| formula | case | theory | remark | valence band maximum relative to the vacuum above [eV] | conduction band minimum relative to the vacuum above [eV] |
|---|---|---|---|---|---|
| multilayer WS2 (N = 4) with an AbA–CaC–AcA–CbC stacking arrangement | site order: bottom to top, uppercase = anion | DFT (LDA) | not checked against measurements | -5.372 | -4.376 |